Within r2SCAN meta-GGA, the Zr2Y2O7(0 1 0) surface in C2/m (9.4-Å-thick slab) is found to have a specific surface energy of 1.32 J/m².